HSE06 gives Ta_{Zr}-La_{Zr} in monoclinic ZrO2 (charge -1, spin 1/2, about C1 symmetry, nucleus: O with 3 Zr at 2.09 to 2.36 Å, 1 Ta at 2.23 Å and 1 O at 2.39 Å, 2.23 Å from the atom with the most spin) an oxygen-17 hyperfine interaction tensor eigenvalue closest to zero of 2.61 MHz, a ¹⁷O HFC principal value A_ii (second largest in magnitude) of 4.55 MHz, a principal component of A(¹⁷O) with the largest absolute value of -6.28 MHz and a core correction A_1c to the ¹⁷O Fermi-contact hyperfine coupling of 1.05 MHz.
HSE06 predicts that Y_{Hf}-Si_{Hf} in ferroelectric orthorhombic HfO2 (charge 0, spin 1/2, about C1 symmetry, nucleus: O with 1 Si at 1.71 Å and 3 Hf at 2.28 to 2.72 Å, 2.53 Å from the atom with the most spin) (remark: a lower, rearranged state exists; the electron may be partly the host's own) has an oxygen-17 hyperfine interaction tensor eigenvalue closest to zero of -1.03 MHz, a ¹⁷O HFC principal value A_ii (second largest in magnitude) of -1.11 MHz, a principal component of A(¹⁷O) with the largest absolute value of -15.9 MHz and a core correction A_1c to the ¹⁷O Fermi-contact hyperfine coupling of 3.89 MHz.
HSE06 gives interstitial Ta in alpha-Al2O3 (R-3c) (charge -1, spin 1, about C1 symmetry, nucleus: O with 3 Al at 1.86 to 1.94 Å and 1 Ta at 2.14 Å, 2.14 Å from the atom with the most spin) (remark: this charge is never the stable one; the ground state is unsure) an oxygen-17 hyperfine interaction tensor eigenvalue closest to zero of 4.07 MHz, a ¹⁷O HFC principal value A_ii (second largest in magnitude) of -4.14 MHz, a principal component of A(¹⁷O) with the largest absolute value of -6.22 MHz and a core correction A_1c to the ¹⁷O Fermi-contact hyperfine coupling of 3.48 MHz.